Calculated properties

## 4H-silicon carbide (space group P6_3mc, #186), ruthenium-on-silicon substitution, 4H structure, h site of the Si sublattice, charge-neutral defect
HSE06 results
remark: from a small supercell, whose images affect the defect strongly
shortest Ru–C distance around Ru (×3): 1.97 Å
Ru–C bond-stretching force constant (3 nearest C neighbours): 11.8 eV/Å²
distance between Ru and its 4th closest C neighbour: 2.00 Å
spring constant along the line from ruthenium to the 4th closest carbon atom: 12.1 eV/Å²